- a-HfO2 slab with 6.7 surface OH per nm², reaction O-H* + HfCp(NMe2)3 → O-Hf(C5H5)(NMe2)2* + HNMe2 (HfCp(NMe2)3 = (cyclopentadienyl)tris(dimethylamido)hafnium) at a full inhibitor layer of ethanol (bound by EtOH + OH* → C2H5O* + H2O; 5.9 per nm²), surface cell area 1.19 nm²: r²SCAN+rVV10 (remark: a surface atom is drawn up, over an unknown barrier; an unconfirmed saddle; one patch of a glass that a learned potential made) H–N distance of the forming or breaking bond in the activated complex 1.14 angstrom, Hf–O distance of the forming or breaking bond in the activated complex 3.02 angstrom, O–H distance of the forming or breaking bond in the activated complex 1.42 angstrom, Hf–N distance of the forming or breaking bond in the activated complex 2.25 angstrom
- amorphous Si3N4 with surface densities of 4.3 NH2 and 4.3 NH per nm², reaction N-H* + Ru(EtCp)(NC4H4) → N-Ru(EtCp)* + pyrrole (Ru(EtCp)(NC4H4) = (ethylcyclopentadienyl)(pyrrolyl)ruthenium) at a full inhibitor layer of acetic acid (bound by AcOH + NH2* → C2H3O2* + NH3; 4.3 per nm²), surface cell area 1.16 nm²: r²SCAN+rVV10 (remark: one patch of a glass that a learned potential made; the slab has a lower form) transition-state H-N distance of the reacting pairs, shorter of the two 1.26 angstrom, longer reacting H-N distance at the transition state 1.33 angstrom, transition-state Ru-N distance of the reacting pairs, shorter of the two 2.19 angstrom, longer reacting Ru-N distance at the transition state 2.33 angstrom, minimum reacting Ru-C separation at the transition state among 4 2.40 angstrom, reacting Ru-C distance at the transition state, longest of 4 3.80 angstrom